Computed values

DFT (r2SCAN) predicts that the 15 O atoms (those within 4 Å of the defect) at an O vacancy holding one H (charge +1; as H on metal; the missing O was bonded to 1 In, 1 Ga and 1 Zn; nearest metals Ga at 2.0 Å, In at 2.3 Å, Zn at 2.5 Å, Ga at 2.8 Å and Ga at 3.2 Å) in am-InGaZnO₄ (remark: not checked against measurements; a learned potential made the glass; without the cell's charged background, about 0.2 eV higher per unit of positive charge) has a mean initial-state O 1s binding-energy shift (relative to the same atoms without the defect) of 0.17 eV.